Computed values

Calculations on the Sr2Au(001) surface (Pnnm, No. 58) (t_film = 11.2 Å) with optB88-vdW (remark: doubtful: it includes the strain energy of another functional's geometry) yield a surface energy of 0.59 J/m2.

Calculations on a Nb_Ti center (next to 8 Al and 4 Ti) in Ti3InAl2 (P4/mmm, No. 123) (on 1 of 12 sublattice sites) with PBEsol yield a substitution energy of 0.15 eV.

With r²SCAN+SOC, we obtain for a neutral Au_Y center (4-fold site) in Y5Rh2Au (Fmmm, No. 69) (32-site supercell) a density of states within about 0.4 eV of the Fermi level of 0.771 states/eV per atom.

With HSE06, we obtain for the MnAgAl2(110) surface (P4/mmm, No. 123) (t_film = 7.9 Å) a calculated band gap of 0.00 eV.

Calculations on Ir2SbAsTe2 (P21, No. 4) with r²SCAN0 yield a calculated band gap of 2.11 eV.

Calculations on the (10-10) surface of BaSr2Ag6 (P6/mmm) (21.4 Å film) with r²SCAN yield a surface energy of 0.73 J/m2.

Calculations on the GaO(010) surface (Immm, No. 71) (t_film = 4.0 Å) with HSE06 yield a calculated smallest direct gap of 3.729 eV.

With TASK, we obtain for CdIn2SnP4 (I-42m) a mean electron effective mass of 0.11 m_e.

Calculations on the Sc3BiTe2(001) surface (Immm, No. 71) (t_film = 18.6 Å) with PBEsol yield a surface energy of 0.79 J/m2.

Calculations on Sc substituting for Ti in TiAuAl (F-43m) (1 in 8) with HSE06 yield a calculated widest gap near the Fermi level of 0.680 eV, a calculated gap between filled and empty levels of 0.000 eV, a net spin moment of the cell of 1 μB and a largest spin moment on one atom of 0.138 μB.

Calculations on a neutral Ag_Au center (site 2 of 3) in Ba2Au4AgSi3 (P-4m2, No. 115) (30-site supercell) with r²SCAN yield a mean outward shift of the defect site's first shell of neighbours of 0.087 Å and a largest shift of a host atom of 0.140 Å.

With r²SCAN, we obtain for the GaAl4P4As(100) surface (Imm2, No. 44) (t_film = 5.8 Å) an ionization energy of 5.65 eV.

Calculations on Ru2PtCuAl2 (P4/mmm, No. 123) with PET-MAD-S 1.6 (machine-learned potential) yield an elastic constant C44 of 119.8 GPa and a Poisson's ratio (Hill average) of 0.326.

With PBEsol, we obtain for MgZnPb4Sn2Se4S4 (Pm, No. 6) a mean distance from Mg to its 6 nearest neighbours of 2.734 Å and a mean distance from Zn to its 6 nearest neighbours of 2.727 Å.

With HSE06, we obtain for a neutral Vac_Al center in In2AlP3 (P21, No. 4) (24-site supercell) a calculated widest gap near the Fermi level of 0.562 eV and a calculated gap between filled and empty levels of 0.000 eV.

Calculations on the SrAgGe3(100) surface (I4mm, No. 107) (t_film = 9.1 Å) with r²SCAN+D3(BJ) (remark: doubtful: it includes the strain energy of another functional's geometry) yield a surface energy of 0.74 J/m2.

Calculations on a (010) surface slab of SrAg2In5 (slab thickness of about 12 Å, indexed in the ordered cell, In atoms nearest the surface replaced with Pb) with HSE03 yield a calculated band gap of 0.00 eV.

Calculations on BeAg2SnS4 (I-42m, No. 121) with PBEsol yield an elastic constant C33 of 104.9 GPa, an elastic constant C44 of 28.79 GPa, a Poisson's ratio (Hill average) of 0.356, a longitudinal speed of sound in a polycrystal of 4.579 km/s, a transverse speed of sound in a polycrystal of 2.166 km/s and an elastic Debye temperature of 265.1 K.

With HSE06, we obtain for a Si_C center in Zr8C3N4O (R-3m, No. 166) (on 1 of 6 sublattice sites) (remark: doubtful: it includes the strain energy of another functional's geometry) a substitution energy of 3.77 eV.

With r²SCAN, we obtain for KHfO3 (C2/m, No. 12) a formation energy of -2.76 eV/atom.

Calculations on Zr substituting for Au in Nb3Au (Pm-3n) (6.25% Zr) with HSE06 yield a density of states within about 0.4 eV of the Fermi level of 0.955 states/eV per atom.

Calculations on VMnFeGa (F-43m, No. 216) with r²SCAN+rVV10 (remark: doubtful: it includes the strain energy of another functional's geometry) yield a formation energy of -0.22 eV/atom.

Calculations on a neutral Vac_Ga center (site 3 of 3) in In3Ga5N8 (Cm, No. 8) (32-site supercell) with PBEsol (remark: doubtful: the moment doesn't fit the electron count, so bands are partly filled on this k-mesh) yield a calculated gap between filled and empty levels of 0.000 eV.

Calculations on a Sn_In center in Ni2Au2In (C2/c, No. 15) (on 1 of 6 sublattice sites) with WC (remark: doubtful: it includes the strain energy of another functional's geometry) yield a substitution energy of -0.10 eV.